Task: estimate the r²SCAN result for the (11-20) surface of Mg3Pt3Au2B (P-62m).
Answer: γ_surf 1.32 J m-2

Task: estimate the r²SCAN result for the (110) Gd3MgHO5 surface (#36).
Answer: γ_surf 0.95 J m-2

Task: estimate the r2SCAN+rVV10 result for the (0001) Au3Sn surface (#194).
Answer: γ_surf 0.68 J m-2

Q: What does r2SCAN+rVV10 give for the (21-31) Cd2SiO4 surface (#148)?
A: The γ_surf is 0.96 J m-2.

Task: estimate the r²SCAN result for the (101) Ag5Ga6O12 surface (#59).
Answer: γ_surf 1.01 J m-2

Task: estimate the r²SCAN result for the (02-1) Nb7Mo4ReO32 surface (#1).
Answer: γ_surf 0.54 J m-2

Task: estimate the r²SCAN result for the (110) surface of LaYCu2O2Se2 (P4mm).
Answer: γ_surf 1.06 J m-2

Q: What does r²SCAN give for the (101) surface of Li4Ta3Mo4Re3N16 (Amm2) (remark: may be polar)?
A: The γ_surf is 2.28 J m-2.

Task: estimate the r²SCAN result for the (0001) CaMgPCl surface (#164).
Answer: γ_surf 0.02 J m-2

Task: estimate the GGA-PBEsol result for the (12-32) TiVMoN3 surface (#146).
Answer: γ_surf 3.22 J m-2

Q: What does r²SCAN give for the (10-1) surface of Hf3Sn2O8 (Pc)?
A: The γ_surf is 0.95 J m-2.

Task: estimate the r2SCAN+rVV10 result for the (102) ordered Rb0.5K0.5LaS2 surface (#62).
Answer: γ_surf 0.60 J m-2